DFT results

When CaBe2As2 (space group No. 164) is calculated with r²SCAN + SOC (remark: The undoped crystal's own electrons and holes change the coefficient by 10 μV/K or more up to 10¹⁸ per cm³ at 900 K, and the second set's often at heavier doping and lower temperature too. Those values hang on the gap, and on giving electrons and holes the same relaxation time. r2SCAN usually makes a gap too narrow. HSE06 gives these bands a gap of 1.14 eV), the undoped thermopower S at 600 K with relaxation time inversely proportional to the DOS is 653 μV K⁻¹ and the undoped thermopower S at 900 K with relaxation time inversely proportional to the DOS is 417 μV K⁻¹.

We ran r²SCAN+rVV10 on Ac2SiI2 (space group No. 166) and found that its average on-site harmonic force constant for actinium is 92 N/m, its average on-site harmonic force constant for silicon is 83 N/m and its average on-site harmonic force constant for iodine is 41 N/m.